rhombohedral bismuth telluride, Re_Bi | r2SCAN+rVV10 | rhenium Bader net charge at a total defect charge of +1 0.60 e | rhenium Bader net charge at a total defect charge of 0 0.48 e